DFT results

Calculations on a surface In atom (bonded to 5 O, and to F of the adsorbate; 1.0 Å below the adsorbate-free surface's top heavy atom; one of 4 alike) beside reacted NF3 (split into NO (with O from the slab, on O) and 3 × F (on In)) on bare (111) slab of bixbyite-phase In2O3 (θ = 0.56 nm⁻²) with r²SCAN on r²SCAN+rVV10 geometries (remark: other products may be lower) yield a Bader effective charge of indium in the ground state of 1.97 e, a Bader charge on In in the core-hole state, including the charge of the hole of 2.40 e and a full span of initial-state In 3d5/2 XPS shifts within the set of like atoms (highest − lowest) of 0.47 eV.

Calculations on the V_Ga-Si_In associate in CuAu-I ordered In0.5Ga0.5As [No. 115] (net charge -2 e, In/Ga ordering on alternate (001) planes, unlike the near-random real alloy) with r2SCAN yield a mean QTAIM charge q(In) of 2 atoms 5.4 Å from the centre of the defect of 0.67 e, a mean QTAIM charge q(Ga) of 2 atoms 5.4 Å from the centre of the defect of 0.64 e and a Bader partial charge q on one indium atom lying 6.1 Å from the defect center of 0.68 e.

Calculations on In interstitial migration in MoN (molybdenum mononitride) [No. 62] (a > c > b) with r2SCAN yield a QTAIM (Bader) net atomic charge of In at the saddle point of 0.96 e, a m_In at the TS of 0 Bohr magnetons, a defect relaxation volume in the saddle-point configuration of 28.4 Å³, a shortest In–N separation in the transition-state geometry of 2.01 Å and a shortest In–Mo separation in the transition-state geometry of 2.39 Å.

Calculations on one In atom adsorbed on 4% biaxially tensile-strained free-standing pristine monolayer 1H-WSe2 (adatom at its binding site) with r²SCAN+rVV10 yield an electrons lost by In according to Bader charge analysis of 0.67 e and a r_min(In–Se) of 2.97 Å.

Calculations on the In_Ga-Hf_Ga associate in monoclinic gallia (charge +1, on the Ga site with 6 O at 1.94 to 2.07 Å, atom: In with 6 O at 2.06 to 2.23 Å, part of the defect) with r2SCAN yield a ground-state partial charge on indium from Bader analysis of 1.97 e.

With r2SCAN, we obtain for In migration by the interstitial mechanism in NbSi2 [P6222] a QTAIM (Bader) net atomic charge of In at the saddle point of -0.24 e, a m_In at the TS of 0 Bohr magnetons, a defect relaxation volume in the saddle-point configuration of 29.0 Å³, a shortest In–Si separation in the transition-state geometry of 2.39 Å and a shortest In–Nb separation in the transition-state geometry of 2.63 Å.

With r2SCAN, we obtain for an In_Ru center in RuTi [No. 221] a QTAIM atomic charge q(In) of -0.53 e, an atomic magnetic moment of indium of 0 Bohr magnetons, a relaxation volume of 7.4 Å³, a shortest indium-titanium distance of 2.74 Å and a shortest indium-ruthenium distance of 3.06 Å.

With r²SCAN on r²SCAN+rVV10 geometries, we obtain for an In atom (in CH5InN; bonded to N and C, and to 2 O of the surface) of the adsorbed product of the step O-InMe2* + NH3 → O-InMe(NH2)* + CH4 (earlier: InMe3 binds at O-H and loses Me as CH4) on low-cristobalite SiO2 (101) facet terminated by single silanols at 4.9/nm² (θ = 0.61 nm⁻²) (remark: the product may have lower forms) a Bader effective charge of indium in the ground state of 1.56 e, a Bader charge on In in the core-hole state, including the charge of the hole of 1.99 e and an adsorbate's uptake of Bader electrons in response to core ionisation (overstates the charge transfer) of 0.23.

Calculations on a surface In atom (bonded to 3 P, and to O of the adsorbate; 0.4 Å below the adsorbate-free surface's top heavy atom) beside intact adsorbed hexafluoroacetylacetone (enol) on bare (110) face of InP (θ = 0.68 nm⁻²) with r²SCAN on r²SCAN+rVV10 geometries yield a Bader effective charge of indium in the ground state of 1.09 e and a Bader charge on In in the core-hole state, including the charge of the hole of 1.27 e.

Calculations on In diffusion via vacancies in ScAl [No. 221] (initial configuration In on Sc site plus V(Sc), ground-state pair has In shifted to the Al site) with r2SCAN yield a QTAIM (Bader) net atomic charge of In at the saddle point of -0.61 e, a m_In at the TS of 0 Bohr magnetons, a defect relaxation volume in the saddle-point configuration of 1.4 Å³, a shortest In–Al separation in the transition-state geometry of 2.85 Å and a shortest In–Sc separation in the transition-state geometry of 3.02 Å.

Calculations on In migration by the vacancy mechanism in V2N [P-31m] (on V's site, paired with a vacancy of V) with r2SCAN yield a QTAIM (Bader) net atomic charge of In at the saddle point of 0.38 e, a m_In at the TS of 0 Bohr magnetons, a defect relaxation volume in the saddle-point configuration of 7.7 Å³, a shortest In–N separation in the transition-state geometry of 2.21 Å and a shortest In–V separation in the transition-state geometry of 2.73 Å.